First-principles data

Calculations on a freestanding (001)-oriented monoclinic HfO2 (P21/c) thin film with a thickness of 6 cation layers (2 O adsorbed as peroxide per 26 Å² cell on each surface) with r²SCAN+rVV10 (remark: not checked against measurements; the k-mesh can miss a band edge) yield a VBM depth below the mean vacuum level of the two faces of 7.70 eV, an electron affinity χ (two-surface average) of 4.16 eV and a computed electronic band gap (counting any surface states) of 3.53 eV. Calculations on a substrate-free Hf0.5Zr0.5O2 film with a thickness of 6 cation layers, cut parallel to the (010) plane of the polar Pca21 crystal (polar axis along c, alternating Hf/Zr layers, 1 extra O per 27 Å² on each face, bound as peroxide) with one-shot HSE06 on r²SCAN+rVV10 orbitals and geometries (remark: this method missed its lab check; the k-mesh can miss a band edge) yield an ionisation potential from the bulk valence band maximum at the higher-vacuum-level face of 8.52 eV and an E_vac − E_VBM(bulk) on the side with the lower vacuum level of 8.42 eV. Calculations on a free-standing α-PbO2-type (Pbcn) TiO2(100) slab with 4 cation layers (hkl relative to a 4.5 Å × 5.5 Å × 4.9 Å cell, unpassivated) with one-shot HSE06 on r²SCAN+rVV10 orbitals and geometries (remark: not checked against measurements; the k-mesh can miss a band edge) yield a VBM depth below the mean vacuum level of the two faces of 8.83 eV. With HSE06 on r²SCAN+rVV10 geometries, we obtain for a substrate-free ZrO2 film with a thickness of 6 cation layers, cut parallel to the (100) plane of the polar Pca21 crystal (polar along c, peroxide formed by adding 1 O to each face of the 26 Å² cell) (remark: not checked against measurements; it may have no barrier to the lower form; only metastable; the k-mesh can miss a band edge) a VBM depth below the mean vacuum level of the two faces of 8.18 eV, an electron affinity χ (two-surface average) of 2.88 eV and a computed electronic band gap (counting any surface states) of 5.30 eV.